Computed values

GGA-PBEsol run on monoclinic Hf₂TiNbSi₈ (Pm, No. 6), scandium atom occupying a hafnium lattice site (Sc(Hf)) (site 1 of 2), 1 in 4 finished: density of states within about 0.4 eV of the Fermi level = 0.327 states/eV per atom